DFT results

Cu-Pt compound Cu2Pt [Immm] | SCAN (remark: doubtful: it includes the strain energy of another functional's geometry) | formation energy -0.2 eV/atom
Ta7NbC8 [C2/m] | PBE | formation energy -0.7 eV/atom